Ba-substituted polar orthorhombic Hf0.5Zr0.5O2 with Ba on 3.12% of cation sites and 1.56% of the O sites vacant to compensate it, (111) growth plane, 0% biaxial strain, disorder represented by a single quasi-random Zr16Hf15BaO63 supercell; r²SCAN (remark: not checked against measurements); computed band gap (counting any defect levels) 4.3 eV
Hf-substituted anatase TiO2 (1 Hf on Ti sites per 8 formula units), fully optimized at 0 GPa, P-42m space group; DD-PBE0 on r2SCAN+rVV10 geometries (remark: not checked against measurements); computed band gap 3.6 eV
HfO2, polar orthorhombic Pca21 structure, O sublattice 1.56% vacant with no charge compensation, -2% biaxially strained (001) film, modeled with a cell of Hf32O63; GGA-PBEsol (remark: not checked against measurements); computed band gap (counting any defect levels) 1.8 eV
tetragonal (P42/nmc) ZrO2 with Ba on 3.12% of the cation sites and compensating vacancies on 1.56% of the O sites, clamped to the polar phase's (001) plane at -2% biaxial strain, in its own lowest orientation, one quasi-random Zr31BaO63 cell; HSE06 on r2SCAN+rVV10 geometries (remark: not checked against measurements); computed band gap (counting any defect levels) 5.5 eV
Sc-substituted polar orthorhombic ZrO2 with Sc on 6.25% of cation sites and 1.56% of the O sites vacant to compensate it, Zr30Sc2O63 SQS supercell, one configuration, matched to the polar phase's (001) plane at +3% biaxial strain, own lowest-energy orientation; r2SCAN+rVV10 (remark: not checked against measurements); computed band gap (counting any defect levels) 3.9 eV
non-polar orthorhombic (Pbcn) HfO2 with Ca on 3.12% of the cation sites and compensating vacancies on 1.56% of the O sites, clamped to the polar phase's (001) plane at -2% biaxial strain, in its own lowest orientation, one quasi-random Hf31CaO63 cell; HSE06 on r2SCAN+rVV10 geometries (remark: not checked against measurements); computed band gap (counting any defect levels) 5.3 eV
tetragonal (P42/nmc) ZrO2 with Ge on 12.5% of the cation sites, with the dopants clustered on neighbouring sites, stress-free, Zr28Ge4O64 cell; r²SCAN (remark: not checked against measurements); computed band gap (counting any defect levels) 4.2 eV
anatase-type TiO2, (101) epilayer with 0% biaxial strain, sp. gr. I41/amd; HSE06 on r2SCAN+rVV10 geometries (remark: not checked against measurements); computed band gap 3.7 eV